Computed values

According to r²SCAN, a neutral Ir-on-Na antisite in NaCaIrH6 (F-43m) (72-atom cell) (remark: doubtful) has a max. atomic spin moment m$_s$ of 0.816 μ_B. At the rev-vdW-DF2 level, a two-dimensional crystal of VTeI (P2$_1$/m) (1-layer) shows an E$_{vac}$ − E$_{VBM}$ of 4.99 eV. According to GGA-PBEsol, a neutral P-site vacancy (next to 3 Al and 1 In) in Al$_5$InP$_2$Sb$_4$ (P1) (36-atom cell, μ$_i$ = μ$_i$(pure element)) (remark: doubtful) has a ΔE$_f$ of 2.56 eV. At the GGA-PBEsol level, a Cu-for-Cr substitution in CrTaB$_4$ (P6/mmm) (substituted fraction x = 1/4) shows a D(E) averaged from about 0.4 eV below to about 0.4 eV above E$_F$ of 0.367 states/eV per atom, a spin polarization near the Fermi level of 24.84 %, a total spin moment per cell of 4.634 μ_B and a max. atomic spin moment m$_s$ of 1.498 μ_B. At the r²SCAN level, an As-for-Bi substitution in Bi$_4$SnSc$_5$ (I4/m) (substituted fraction x = 1/12) shows a unit cell dimension a of 9.415 Å, a c of 5.951 Å, a mean distance between the dopant and its 6 nearest neighbours of 2.814 Å and a change in cell volume per atom of -1.784 %. At the HSE06+D3 level, a two-dimensional crystal of cadmium diiodide (R$\bar{3}$m) (3 monolayers) shows an E$_{vac}$ − E$_{VBM}$ of 6.97 eV. At the BEEF-vdW level, the (0001) surface of MgAg3 (P63/mmc) (4.7 Å film) (remark: doubtful) shows a WF of 4.20 eV. According to GGA-PBEsol, the (010) surface of Sn$_4$Au$_4$Cu$_3$Ag (C2/m) (film thickness 19.6 Å) has a WF of 4.62 eV. According to r²SCAN+D3(BJ), a Br-for-O substitution (site 4 of 4) in C$_2$HO$_2$ (P2$_1$/m) (substituted fraction x = 1/16) has a total spin moment per cell of 0.999 μ_B and a max. atomic spin moment m$_s$ of 0.303 μ_B. At the HSE03 level, the (010) surface of Al$_2$MoTi (Imm2) (film thickness 12.6 Å) (remark: doubtful: it includes the strain energy of another functional's geometry) shows a surface formation energy of 1.97 J/m2. According to r²SCAN+SOC, the (010) surface of NaO$_2$Br (P2$_1$/c) (film thickness 5.7 Å) has a theoretical min. direct gap of 2.551 eV. According to r²SCAN+rVV10, the (001) surface of nickel monosilicide (Pmmn) (film thickness 9.4 Å) has a D(E) averaged from about 0.2 eV below to about 0.2 eV above E$_F$ of 0.397 states/eV per atom. According to r²SCAN+rVV10, a vanadium-for-Zn substitution in zinc telluride (F$\bar{4}$3m) (substituted fraction x = 1/16) (remark: doubtful: the run may have ended in a false, metastable or unconverged electronic or spin state) has a theoretical maximum gap around the Fermi energy of 0.961 eV and a theoretical highest occupied to lowest unoccupied eigenvalue gap of 0.000 eV. Experimentally, undoped ZnTe (cubic, F-43m) has a band gap of 2.25 eV (300 K). At the GGA-PBEsol level, a N-for-Se substitution (site 3 of 3) in a sheet of In$_8$Te$_2$Se$_3$S$_3$ (substituted fraction x = 1/6) (remark: doubtful) shows an electron affinity (EA) of 5.23 eV. According to MACE-MPA-0 (machine-learned potential), a Mg-for-Mo substitution in MoTaN (P4/nmm) (substituted fraction x = 1/8) has a ΔE$_{sub}$ of 1.18 eV. According to GAM, the (11$\bar{2}$0) surface of ordered Cs$_{0.8}$K$_{0.2}$H (R$\bar{3}$m) (film thickness 4.3 Å) has an E$_{vac}$ − E$_{VBM}$ of 3.17 eV. According to r²SCAN, a neutral Pd antisite on the Ag site (next to 8 Ba) in Ag$_5$PdBa$_6$ (C2/m) (36-atom cell, μ$_i$ = μ$_i$(pure element)) has a ΔE$_f$ of -0.67 eV. At the r²SCAN level, Ba4Cu3 (C2/m) shows a formation energy of 0.06 eV/atom. At the DFT-LDA level, Pt$_3$Te$_2$ (R32) shows a D(E) averaged from about 0.2 eV below to about 0.2 eV above E$_F$ of 0.324 states/eV per atom. According to GGA-PBEsol, the (110) surface of AgIrSc$_2$ (Fm$\bar{3}$m) (film thickness 4.6 Å) has a WF of 3.52 eV. At the DFT-LDA level, a S-for-P substitution (site 1 of 2) in In$_6$P$_2$As$_3$Sb (P1) (substituted fraction x = 1/4) (remark: doubtful) shows a ΔE$_{sub}$ of -0.40 eV. According to PET-OMat-S (machine-learned potential), a Zr-for-Hf substitution (next to 4 C and 2 N) in NbHf$_2$CN$_2$ (I4mm) (substituted fraction x = 1/10) has a ΔE$_{sub}$ of 0.13 eV. According to HSE, HgCd$_5$Mg$_4$Te$_{10}$ (C222) has a mean atomic volume of 34.7 Å3/atom. According to SevenNet-l3i5 (machine-learned potential), Cu$_3$Ca$_2$O$_5$ (Cmmm) has a frequency of the lowest Γ-point optical mode (negative values denote imaginary frequencies) of 27.45 1/cm. At the HSE level, silver(II) sulphate (P$\bar{1}$) shows a D(E) averaged from about 0.4 eV below to about 0.4 eV above E$_F$ of 0.271 states/eV per atom. According to GGA-PBEsol, the (110) surface of GaAu$_2$Sb (I$\bar{4}$2d) (film thickness 9.6 Å) (remark: doubtful: the cell's symmetry or starting geometry may have kept it from a lower structure) has a WF of 4.66 eV. According to r²SCAN, the (10$\bar{1}$0) surface of AuPdSb$_2$ (P$\bar{3}$m1) (film thickness 14.7 Å) has a mean nearest-neighbour (NN) spacing of 2.737 Å, a slab thickness d between the centres of the outermost atoms of 13.20 Å and a separation of the closest pair of atoms of 2.693 Å. According to TM, the (100) surface of Si$_2$CGe (Fmm2) (film thickness 3.5 Å) (remark: doubtful: it includes the strain energy of another functional's geometry) has a surface formation energy of 1.23 J/m2. According to GGA-PBEsol, Nb$_2$Ti$_2$ZrN$_5$ (I4mm) has a mean atomic volume of 10.4 Å3/atom. According to r²SCAN+SOC, PdAu9Ag2 (P4/mmm) has a D(E) averaged from about 0.4 eV below to about 0.4 eV above E$_F$ of 0.296 states/eV per atom. According to PET-OMAD-S (machine-learned potential), a neutral Nb-site vacancy (site 1 of 2) in Nb$_3$ZrN$_4$ (P$\bar{6}$m2) (32-atom cell, μ$_i$ = μ$_i$(pure element)) has a ΔE$_f$ of 2.76 eV. According to HSE, the (10$\bar{1}$0) surface of In$_5$PtY$_3$ (P$\bar{6}$2m) (film thickness 12.8 Å) has a theoretical band gap of 0.00 eV.